Computed values

the reactant complex of the gas-phase ligand exchange MoCl4 + Zn(C2H5)2 → Mo(C2H5)Cl3 + Zn(C2H5)Cl, triplet by ωB97M-V//ωB97X-D3(BJ) (remark: not checked against measurements) -> enthalpy at 298 K relative to the separated reactants -34.9 kJ/mol
amorphous Al2O3 with a surface OH density of 7.2 nm⁻², O atom (bonded to H and C; accepting an H bond from O, donating an H bond to O) of intact adsorbed acetylacetone (enol), adsorbed at an areal density of 0.90/nm² by HSE06 ΔSCF on r2SCAN+rVV10 geometries (remark: not checked against measurements; one small patch, and a learned potential made the glass; the surface is metastable, as it has a lower form) -> core-level O 1s binding-energy shift (relative to O bonded to H and C in gaseous Hacac) 0.65 eV
the aqueous cleavage of the Si-N bond of Si(NH2)3-NHSi(OH)3 (a cluster model of silicon nitride) by acid hydrolysis with H3O⁺, 3 further explicit waters, etchant at 1 mol/L, associative path by PBE0-D3(BJ)/SMD//B3LYP-D4 (remark: this method missed its lab check) -> Gibbs energy of the fourth transition state relative to the separated reactants (3 H transfers, 25 °C) -20.4 kJ/mol, Gibbs energy of the fourth intermediate relative to the separated reactants (adduct, 25 °C) -51.6 kJ/mol, Gibbs energy of the fifth transition state relative to the separated reactants (H transfer, 25 °C) -47.1 kJ/mol, Gibbs energy of the fifth intermediate relative to the separated reactants (adduct, 25 °C) -50.2 kJ/mol, Gibbs energy of the sixth transition state relative to the separated reactants (Si-N breaks, 25 °C) -31.6 kJ/mol, Gibbs energy of the product complex relative to the separated reactants (25 °C) -126.4 kJ/mol
reaction Ti(N(CH3)2)2(NH3)(Cp)* → Ti(N(CH3)2)2(NH2)(Cp)* + H* on N/Ti-terminated TiN(100) by harmonic transition-state theory on optB88-vdW//rev-vdW-DF2 (remark: the same calculation in rev-vdW-DF2 missed its lab check on barriers; the barrier may be too low, as DFT didn't follow the whole path) -> log10 of the forward rate constant in s⁻¹ (200 °C) 3.5, log10 of the forward rate constant in s⁻¹ (300 °C) 5.0, log10 of the forward rate constant in s⁻¹ (400 °C) 6.0, log10 of the backward rate constant in s⁻¹ (300 °C, per site at unit coverages) 0.3
NHN(a) → NH(a) + N(a) step on an ε-TaN(10-11) slab terminated by N by rev-vdW-DF2 (remark: not checked against measurements) -> reaction energy (each species adsorbed separately) -1.60 eV
gaseous TaCl2Br2, name: dibromodichlorotantalum by ωB97M-V//ωB97X-D3(BJ) -> Ta 5d share of the extra electron's orbital in the relaxed anion 70 %, Br 4p share of the extra electron's orbital in the relaxed anion 12 %, Cl 3p share of the extra electron's orbital in the relaxed anion 11 %, share of the extra electron's orbital in the relaxed anion that lies outside the free atoms' occupied shells 7 %, root-mean-square radius of the extra electron's orbital in the relaxed anion 1.7 Å
outward diffusion of B at the Al-terminated θ-CuAl2(001) surface, 1.4 B atoms/nm², from its most stable site 2.15 to 4.3 Å deep to that up to 2.15 Å deep by RPBE on rescaled rev-vdW-DF2 geometries (remark: not checked against measurements) -> overall barrier (without zero-point energy) 0.57 eV
am-InGaZnO4, Zn atom (neighbours O at 1.97, 2.09, 2.13 and 2.16 Å; H at 1.65 Å; nearest metal Zn at 3.03 Å; 1.65 Å from the defect) at an O vacancy holding one H (charge +1; as H on metal; the missing O was bonded to 2 Ga and 1 Zn; nearest metals Zn at 2.2 Å, Ga at 2.2 Å, Ga at 2.4 Å, Zn at 2.8 Å and Ga at 3.2 Å) by LAK ΔSCF on r2SCAN geometries (remark: not checked against measurements; a learned potential made the glass; without the cell's charged background, about 0.2 eV higher per unit of positive charge) -> core-level Zn 2p binding-energy shift (relative to its element's mean in the defect-free film) -0.09 eV
Be and Zr co-doped wurtzite GaN (16.7% and 16.7% of cation sites, respectively), zero stress, one Ga32Be8Zr8N48 special quasirandom structure (SQS) by DFT-r2SCAN (remark: the same calculation in r2SCAN+rVV10 missed its lab check) -> optical permittivity perpendicular to c 5.89, optical permittivity along c 6.04
B20 PtAl (P213), (111) top surface, current along [10-1], single crystal with fully diffuse surfaces by r2SCAN + a Boltzmann size-effect model (remark: not checked against measurements; its bulk resistivity comes from a calculation that missed its lab check; leaves out conduction by topological surface states) -> thin-film resistivity at 295 K (5 nm thick) 60.2 μΩ cm, thin-film resistivity at 295 K (10 nm thick) 42.1 μΩ cm, thin-film resistivity at 295 K (20 nm thick) 32.1 μΩ cm
the reaction Mo((CH3)3CNH)N* → Mo((CH3)3CN)N* + H* on Mo/N-terminated β-Mo2N(001) by r2SCAN+rVV10//rev-vdW-DF2 (remark: this method puts whole depositions too far uphill; the program warned about an electronic state) -> reaction energy (each species adsorbed separately) -0.14 eV
cyclo[CCCHCHCHCH] adsorbed on Ru(0001) by RPBE//rev-vdW-DF2 (remark: the same calculation in rev-vdW-DF2 missed its lab check) -> formation energy (against CH4(g) and H2(g)) 7.55 eV
β-Si3N4(0001) with 6.0 OH and 6.0 NH per nm², reaction OH* + AcOH → OAc* + H2O (AcOH = acetic acid), 1.50 nm² cell, gas at 10 Pa by transition-state theory on r2SCAN+rVV10 (remark: this method missed its lab check on sticking probabilities; the slab has a lower form) -> Arrhenius activation energy of the reaction from the adsorbed state (250 °C) 1.70 eV, log10 of the prefactor of the reaction from the adsorbed state in s⁻¹ (250 °C) 11.5, log10 of the rate constant of the reaction from the adsorbed state in s⁻¹ (250 °C) -4.9, log10 of the reverse rate constant in s⁻¹ (250 °C) 0.4, log10 of the reaction probability per collision (250 °C) -14.6
the gas-phase reaction SiMe3(OH) → SiMe3 + OH by ωB97M-V//PBE0-D3(BJ) (remark: not checked against measurements) -> bond dissociation enthalpy at 298 K 550.5 kJ/mol, Gibbs energy of reaction at 298 K and 1 bar 506 kJ/mol, Gibbs energy of reaction at 500 K and 1 bar 475 kJ/mol, Gibbs energy of reaction at 700 K and 1 bar 445 kJ/mol
Mo(321) with adsorbed SiHCl3 by RPBE//rev-vdW-DF2 (remark: the same calculation in rev-vdW-DF2 missed its lab check; some starts fell apart, so it may be short-lived) -> adsorption energy (negative if bound) 0.07 eV, formation energy (against HCl(g), SiH4(g) and H2(g)) -2.07 eV
diamond cubic Si (Fd-3m), C on Si's site next to interstitial Ni, charge 0, atom: Si with 1 C at 2.00 Å, 1 Ni at 2.26 Å and 3 Si at 2.39 to 2.49 Å, 2.0 Å from the defect by r2SCAN ΔSCF (remark: such values missed their lab check; one k-point can split like atoms by about 0.3 eV; the frozen core may make Si's shifts 10 to 20% too large) -> core-level Si 2p binding-energy shift (relative to the perfect crystal) 0.63 eV, initial-state part of the Si 2p shift (relative to the perfect crystal) 0.66 eV, final-state (screening) part of the Si 2p shift (relative to the perfect crystal) -0.03 eV